First-principles data

When TiWS3Se (space group R3m) is calculated with r2SCAN+D3(BJ), the density ρ is 5.914 g/cc, the average distance from each atom to its closest neighbor is 2.436 Å, the lattice parameter a is 3.279 Å, the c is 36.81 Å and the mean W-site bond distance (CN = 6) is 2.474 Å.

When HgCdSeTe (space group Pmn2₁) is calculated with r2SCAN, the density ρ is 6.712 g/cc, the average distance from each atom to its closest neighbor is 2.716 Å, the lattice parameter a is 4.502 Å, the unit cell dimension b is 8.991 Å, the c is 6.352 Å and the mean Cd-site bond distance (CN = 4) is 2.721 Å.

We ran r2SCAN on Pt₂NbGe₂ (space group I4/mmm) and found that its density ρ is 12.56 g/cc, its average distance from each atom to its closest neighbor is 2.541 Å, its lattice parameter a is 3.908 Å, its c is 10.88 Å and its mean Pt-site bond distance (CN = 4) is 2.486 Å.

When Co₃AuSn₆ (space group R3̄m) is calculated with r2SCAN, the density ρ is 9.325 g/cc, the average distance from each atom to its closest neighbor is 2.623 Å, the lattice parameter a is 4.182 Å, the c is 38.31 Å and the mean Co-site bond distance (CN = 8) is 2.646 Å.

When GaAs₃Sb₄Se₄Te₈ (space group Pm) is calculated with rev-vdW-DF2, the density ρ is 6.183 g/cc, the average distance from each atom to its closest neighbor is 2.867 Å, the lattice parameter a is 7.109 Å, the unit cell dimension b is 4.109 Å, the c is 19.65 Å and the conventional unit cell angle β is 97.59 degrees.

When CoPtNi₃Al₅ (space group I4/mmm) is calculated with r2SCAN, the density ρ is 7.648 g/cc, the average distance from each atom to its closest neighbor is 2.494 Å, the lattice parameter a is 4.102 Å and the c is 29.16 Å.

We ran r2SCAN on La₃CuTiSe₇ (space group P6₃) and found that its density ρ is 5.744 g/cc, its average distance from each atom to its closest neighbor is 2.529 Å, its lattice parameter a is 10.78 Å, its c is 6.209 Å and its mean Ti-site bond distance (CN = 4) is 2.380 Å.

We ran rev-vdW-DF2 on MnOsSe₂ (space group P4̄m2) and found that its density ρ is 8.413 g/cc, its average distance from each atom to its closest neighbor is 2.454 Å, its lattice parameter a is 3.747 Å, its c is 5.668 Å and its mean Os-site bond distance (CN = 8) is 2.552 Å.